Computed values

formula	symmetry	system	functional	work function φ [eV]
Li2Sm2Si3	Cmcm	(021) surface	DFT-r2SCAN	3.08
TbZrB4	P6/mmm	(10-12) surface	DFT-r2SCAN	3.48
VNi2P3	No. 62	(021)-oriented surface, spin-restricted	DFT-r2SCAN	5.05
DyZn5	P6/mmm	(11-21) surface	DFT-r2SCAN	4.21
TiV6Ge	No. 200	(321)-oriented surface	DFT-r2SCAN	3.75
Gd3AlO	No. 221	(110)-oriented surface	DFT-r2SCAN	2.73
Ta8Ru	R-3	(0001) surface	r2SCAN+rVV10	3.85
C36 MgNi2	P63/mmc	(10-10) surface	r2SCAN+rVV10	4.17
Zr3Si	No. 86	(210)-oriented surface	DFT-r2SCAN	3.61
La3Ir	No. 62	(031)-oriented surface	DFT-r2SCAN	2.93
Fe2Pd5	No. 15	(010)-oriented surface	DFT-r2SCAN	4.71
Hf2Co	I4/mcm	(211) surface	DFT-r2SCAN	4.04
β-Mn-type Mo3Al2C	-	(211)-oriented surface	DFT-r2SCAN	4.08
CaIn	No. 139	(101)-oriented surface	r2SCAN+rVV10	3.25
MgNiIn4	No. 63	(150)-oriented surface, spin-restricted	r2SCAN+rVV10	4.18
Nb8Os	No. 139	(210)-oriented surface	DFT-r2SCAN	3.91